{"formula": "neutral OV center in 3C-SiC with C at both the side site and the back site under (+2, +2, −2)% strain", "xc": "VASP (PBE, k-mesh)", "zero-phonon line energy [eV]": 0.7954, "electron–phonon coupling strength (Huang–Rhys factor S)": 1.93, "excited-state radiative lifetime [ns]": 141}
{"formula": "substitutional complex of seven C atoms occupying B(-1,0), B(0,0), B(1,0), B(1,1), N(-1,-1), N(0,-1), N(1,0) and one Be atom occupying B(0,1) in hexagonal BN subjected to (0, +1)% strain", "xc": "Our DFT code (PBE)", "zero-phonon line energy [eV]": 2.540, "electron–phonon coupling strength (Huang–Rhys factor S)": 0.615, "excited-state radiative lifetime [ns]": 2.74, "ΔE (ground state → triplet) [eV]": 2.31}
{"formula": "OV⁰ in strained 3C-SiC with ε = (0%, −2%, 0%)", "xc": "VASP (PBE, k-mesh)", "zero-phonon line energy [eV]": 1.101, "electron–phonon coupling strength (Huang–Rhys factor S)": 1.47, "excited-state radiative lifetime [ns]": 64.4, "Stark dipole moment along z [D]": -1.12}
{"formula": "negative NV centre in a diamond crystal under (−1, −1, −1) percent strain", "xc": "VASP (PBE, k-mesh)", "zero-phonon line energy [eV]": 1.777, "electron–phonon coupling strength (Huang–Rhys factor S)": 2.50, "Stark dipole moment along z [D]": 2.76}